Calculated properties

* SrNiSi3 [I4mm, tetragonal], point defect Al_Si (5-fold site), sublattice concentration 1/27: r2SCAN+SOC DOS near EF (about ±0.4 eV) 0.312 states/eV per atom
* Sc2IrCo [Fm-3m, cubic]: WC DOS near EF (about ±0.4 eV) 0.414 states/eV per atom, degree of spin polarisation around EF 14.45 %, largest atomic spin magnetic moment 0.575 μB
* La2Au [Pnma, orthorhombic], point defect Cu_Au, sublattice concentration 1/8: HISS DOS near EF (about ±0.4 eV) 0.714 states/eV per atom
* Hf2MoPt [P4/mmm, tetragonal], point defect W_Hf, sublattice concentration 1/16: optB88-vdW DOS near EF (about ±0.4 eV) 0.635 states/eV per atom
* rock-salt TiN [Fm-3m]: LAK DOS near EF (about ±0.4 eV) 0.404 states/eV per atom
* alpha-Co [P6_3/mmc, hexagonal], point defect Ti_Co, with 6.25% titanium: PBEsol (remark: doubtful) DOS near EF (about ±0.4 eV) 1.048 states/eV per atom, degree of spin polarisation around EF -38.84 %, total spin magnetic moment of the cell 20.67 μB, largest atomic spin magnetic moment 1.533 μB
* YHfNi2Al4 [Amm2, orthorhombic], point defect V_Y^0, 32-site supercell: PBEsol DOS near EF (about ±0.4 eV) 0.471 states/eV per atom
* GaAlNP [P-4m2, tetragonal], point defect C_N, sublattice concentration 1/8: optB86b-vdW DOS near EF (about ±0.4 eV) 0.189 states/eV per atom
* Ca5In [P4/mmm, tetragonal], point defect Pb_In, sublattice concentration 1/4: LDA DOS near EF (about ±0.4 eV) 0.975 states/eV per atom
* MgZrAl [P-62m, hexagonal], point defect Zn_Al (next to 2 Al, 3 Mg and 6 Zr), sublattice concentration 1/9: r²SCAN DOS near EF (about ±0.4 eV) 0.531 states/eV per atom
* Nb2Mo2AlC3 [P6_3/mmc, hexagonal], point defect W_Mo, with 25% tungsten: rSCAN DOS near EF (about ±0.4 eV) 0.445 states/eV per atom
* TaMoN [P4/nmm, tetragonal]: r²SCAN DOS near EF (about ±0.4 eV) 0.271 states/eV per atom
* Fe7PtNi6 [P4/mmm], Co substituting for Fe (site 1 of 4), 14.3% Co: AM05 DOS near EF (about ±0.4 eV) 0.879 states/eV per atom, degree of spin polarisation around EF -46.25 %, total spin magnetic moment of the cell 21.59 μB, largest atomic spin magnetic moment 2.593 μB
* V5RhPt4 [P4/mmm, tetragonal]: r²SCAN DOS near EF (about ±0.4 eV) 0.797 states/eV per atom
* Mg6AuBi2 [P-62m], neutral Au-on-Bi antisite, 27-atom cell: HSE06 DOS near EF (about ±0.4 eV) 0.268 states/eV per atom
* ordered TiPtSe2.5Te1.5 [P3m1, trigonal], point defect I_Te (site 2 of 3), sublattice concentration 1/9: rVV10 DOS near EF (about ±0.4 eV) 0.599 states/eV per atom, degree of spin polarisation around EF 5.61 %, total spin magnetic moment of the cell 0.404 μB, largest atomic spin magnetic moment 0.135 μB